Simulation summary

- SrNiSn₃ (I4mm), dilute Al solute: r²SCAN (remark: it replaces Sn) solution energy at the solubility limit 1.00 eV, ΔV -9.1 Å³ per solute atom
- Co2AlSi2 (P-3m1), dilute Ga solute: r²SCAN (remark: it replaces Al) solution energy at the solubility limit 0.30 eV, ΔV 0.5 Å³ per solute atom
- Fe4Pt (I4/m), dilute Si solute: r²SCAN (remark: it replaces Fe) solution energy at the solubility limit 0.69 eV, ΔV -1.1 Å³ per solute atom
- hexagonal TaSi₂, dilute Ti solute: r²SCAN (remark: it replaces Ta) solution energy at the solubility limit 0.00 eV, ΔV -1.2 Å³ per solute atom, strongest solute–vacancy binding energy among neighboring sites -0.04 eV
- anti-CdI2-type Ta₂C, dilute W solute: r²SCAN (remark: it replaces Ta) solution energy at the solubility limit 0.36 eV, ΔV -2.6 Å³ per solute atom
- La4Rh3 (I-43d), dilute Pd solute: r²SCAN (remark: it replaces Rh) solution energy at the solubility limit -0.02 eV, ΔV 4.1 Å³ per solute atom
- YbPdIn2 (Cmcm), dilute Cu solute: r²SCAN (remark: it replaces Pd) solution energy at the solubility limit 0.07 eV, ΔV -2.8 Å³ per solute atom
- NiGe₂ (Cmce), dilute Ga solute: r²SCAN (remark: it replaces Ge) solution energy at the solubility limit -0.22 eV, ΔV -1.9 Å³ per solute atom
- ErP (Fm-3m), dilute Si solute: r²SCAN (remark: it replaces P) solution energy at the solubility limit 1.05 eV, ΔV 3.0 Å³ per solute atom
- ThRh₂Ge₂ (I4/mmm), dilute Hf solute: r²SCAN (remark: it replaces Th) solution energy at the solubility limit 1.15 eV, ΔV -9.2 Å³ per solute atom
- Ti₄C₃N (Pm3̄m), dilute Zr_{Ti}: r²SCAN solution energy at the solubility limit 0.58 eV, ΔV 6.2 Å³ per solute atom
- YB₁₂ (Fm3̄m), dilute Sc_{Y}: r²SCAN solution energy at the solubility limit 0.04 eV, ΔV -3.7 Å³ per solute atom, strongest solute–vacancy binding energy among neighboring sites 0.14 eV
- Pd₇Se₂ (P2₁/c), dilute Si solute: r²SCAN (remark: it replaces Se) solution energy at the solubility limit 0.04 eV, ΔV -4.9 Å³ per solute atom
- beta1-Ni₃Si, dilute P solute: r²SCAN (remark: it replaces Si) solution energy at the solubility limit 0.67 eV, ΔV -0.4 Å³ per solute atom
- Ti2AlC MAX phase (P63/mmc), dilute Ta solute: r²SCAN (remark: it replaces Ti) solution energy at the solubility limit -0.05 eV, ΔV -0.5 Å³ per solute atom
- hexagonal Ta₂N (P3̄1m), dilute Ni solute: r²SCAN (remark: it replaces Ta) solution energy at the solubility limit 2.36 eV, ΔV -2.4 Å³ per solute atom
- LuPt₂Si (Pnma), dilute P solute: r²SCAN (remark: it replaces Si) solution energy at the solubility limit 0.48 eV, ΔV -0.5 Å³ per solute atom
- Mn₃B₄ (Immm), dilute Au solute: r²SCAN (remark: it replaces Mn) solution energy at the solubility limit 2.89 eV, ΔV 7.3 Å³ per solute atom
- Mg₂NiRh₅B₂ (P4/mbm), dilute Al solute: r²SCAN (remark: it replaces Ni) solution energy at the solubility limit -0.12 eV, ΔV 2.3 Å³ per solute atom
- C49-TiSi₂, dilute Mo solute: r²SCAN (remark: it replaces Ti) solution energy at the solubility limit 1.11 eV, ΔV -1.3 Å³ per solute atom
- Zr₃RuO (Cmcm), dilute Al solute: r²SCAN (remark: it replaces Ru) solution energy at the solubility limit 0.25 eV, ΔV 2.1 Å³ per solute atom
- Nb₃B₂ (P4/mbm), dilute O_{B}: r²SCAN solution energy at the solubility limit 2.49 eV, ΔV 1.0 Å³ per solute atom
- hexagonal Fe₃Sn, dilute Co solute: r²SCAN (remark: it replaces Fe) solution energy at the solubility limit 0.55 eV, ΔV -0.8 Å³ per solute atom, solute magnetic moment 1.9 μB
- MoRu₃ (P6̄m2), dilute Cu solute: r²SCAN (remark: it replaces Mo) solution energy at the solubility limit 0.01 eV, ΔV -3.6 Å³ per solute atom
- Co₃B (Pnma), dilute Au solute: r²SCAN (remark: it replaces Co) solution energy at the solubility limit 1.49 eV, ΔV 7.4 Å³ per solute atom
- ZrMn₆Ge₆ (P6/mmm), dilute As solute: r²SCAN (remark: it replaces Ge) solution energy at the solubility limit 0.59 eV, ΔV 1.4 Å³ per solute atom, solute magnetic moment 0.1 μB
- Cr2As (P-62m), dilute Ca solute: r²SCAN (remark: it replaces Cr) solution energy at the solubility limit 0.66 eV, ΔV 13.2 Å³ per solute atom
- Y5Sn3 (P63/mcm), dilute Cu solute: r²SCAN (remark: it replaces Sn) solution energy at the solubility limit 0.62 eV, ΔV -7.5 Å³ per solute atom
- C15 TiCo2 (Fd-3m), dilute Si solute: r²SCAN (remark: it replaces Co) solution energy at the solubility limit 0.54 eV, ΔV -0.6 Å³ per solute atom
- Ta₄C₃N (Pm3̄m), dilute O_{N}: r²SCAN solution energy at the solubility limit 1.11 eV, ΔV 1.9 Å³ per solute atom
- luberoite (Pt₅Se₄), dilute Ba solute: r²SCAN (remark: it replaces Se) solution energy at the solubility limit 3.33 eV, ΔV 18.4 Å³ per solute atom
- B2 MnNi (Pm-3m), dilute Ba solute: r²SCAN (remark: it replaces Mn) solution energy at the solubility limit 4.51 eV, ΔV 18.7 Å³ per solute atom